{"compound": "LuZrF6", "space_group": "Fm-3m", "method": "r2SCAN meta-GGA", "formation energy from the elements [eV/atom]": -3.9}
{"compound": "Ba8ZnCd3", "space_group": "C2/m, No. 12", "method": "GGA-PBEsol", "polycrystalline longitudinal sound velocity [km s⁻¹]": 2.467, "aggregate shear-wave velocity V_S [km s⁻¹]": 1.454, "Debye temperature from elastic constants [K]": 137.3}
{"compound": "In2Al", "space_group": "C2/m, No. 12", "system": "on the lattice of In2Sn", "method": "HSE06 hybrid DFT", "remark": "doubtful: it relaxed to a cell whose proportions differ from the given one's by over 8%", "calculated energy band gap [eV]": 0.0}
{"compound": "L12 VCo3", "method": "GW (G0W0@PBE)", "calculated energy band gap [eV]": 0.0}
{"compound": "Ta5TiCN5", "space_group": "P3m1, No. 156", "method": "PBEsol+DMFT", "max. long-lived d moment (PM state) [μ_B]": 0.242, "largest equal-time local magnetic moment of any d shell [μ_B]": 1.378, "quasi-particle mass in units of the bare band mass": 1.130}
{"compound": "FePtNi10", "space_group": "C2/m", "method": "EAM (force field)", "arithmetic mean of the Voigt and Reuss shear moduli [GPa]": 77.34, "VRH Young's modulus [GPa]": 204.0, "ω_max(Γ) of the simulation cell [cm-1]": 315.0, "E_mix (ref. FeNi5 and PtNi5, both Cmmm) [meV/atom]": -6.171, "Poisson's ratio (Voigt–Reuss–Hill average)": 0.319, "polycrystalline longitudinal sound velocity [km s⁻¹]": 5.255}
{"compound": "Ga2Al3N5", "space_group": "R3m", "method": "GGA-PBEsol", "refractive index difference n_e − n_o": -0.004}
{"compound": "Sr2NiI6", "space_group": "C2/m", "method": "r2SCAN meta-GGA", "conduction-band effective mass [m0]": 1.70}
{"compound": "LiAlS2 (lithium aluminum disulfide)", "space_group": "I-42d, No. 122", "method": "r2SCAN meta-GGA", "lattice parameter a [Å]": 5.569, "unit-cell parameter c [Å]": 10.21, "D_calc [g cm⁻³]": 2.056, "average nearest-neighbor distance [Å]": 2.305, "mean Al–neighbor distance (4 nearest neighbors) [Å]": 2.260}
{"compound": "Rb2PdF2I2", "space_group": "Pmm2, No. 25", "method": "PBEsol+DMFT", "max. long-lived d moment (PM state) [μ_B]": 0.000, "largest equal-time local magnetic moment of any d shell [μ_B]": 0.817}
{"compound": "Nb4Au3", "space_group": "P6/mmm, No. 191", "method": "r2SCAN meta-GGA", "density of states N(E) averaged over approximately E_F ± 0.4 eV [states/eV per atom]": 0.879}
{"compound": "Cr3N2", "space_group": "R-3m, No. 166", "system": "on the lattice of Mo3N2", "method": "HSE06 hybrid DFT", "calculated energy band gap [eV]": 0.0}
{"compound": "NiPd3In4", "space_group": "Im-3m, No. 229", "method": "HSE06 hybrid DFT", "calculated energy band gap [eV]": 0.0}
{"compound": "TiNbV2N4", "space_group": "P3m1, No. 156", "method": "r2SCAN meta-GGA", "ab-plane electron-phonon resistivity at 300 K [μΩ-cm]": 86.69, "c-axis electron-phonon resistivity at 300 K [μΩ-cm]": 20.31, "EPC constant λ": 0.742, "electron MFP at 300 K [nm]": 3.244}
{"compound": "Mn2CoZn", "space_group": "P4mm", "system": "+1.5% biaxial strain in the (100) plane", "method": "r2SCAN meta-GGA", "volume [Å³/atom]": 14}
{"compound": "SrHfF6", "space_group": "R-3m, No. 166", "system": "on the lattice of SrTiF6", "method": "r2SCAN meta-GGA", "calculated E_g^dir [eV]": 7.894}